Crystal  Space group  Method  Shear modulus [GPa]  Young modulus [GPa]  Poisson ratio  Crystal density [g/cm³]  Inverse volume compressibility [GPa]  Ranganathan–Ostoja-Starzewski anisotropy index
LaAg3Al2  P6/mmm, no. 191  r2SCAN  27.6  74.9  0.36  7.06  87.3  1.5
SmCuCd  P-62m, no. 189  r2SCAN  27.5  73.5  0.34  8.41  74.3  0.79